Simulation summary

Compound & Case & Functional & ¹¹B quadrupolar coupling constant CQ [MHz] & Site spin magnetisation (Voronoi-cell integration) [electrons] \\
\hline
h-BN & complex formed by a Be-on-B substitution and a Be-on-B substitution, at the measured lattice, charge -1, spin 1/2, about C2 symmetry, nucleus: B with 3 N at 1.41 to 1.44 Å, 1.41 Å from the atom with the most spin & r2SCAN on HSE06 geometries & 3.90 & -0.001 \\